Calculated properties

- Ag4BaCaS4 (space group C2/m, #12): PET-OMAD-S+D3(BJ) (machine-learned potential) (remark: without LO-TO splitting) highest Γ-point phonon frequency 298 cm-1
- TiVGe2Si2 (space group C2), on the lattice of TiNbGe2Si2: hybrid DFT (HSE06) computed band gap Eg 0.0 eV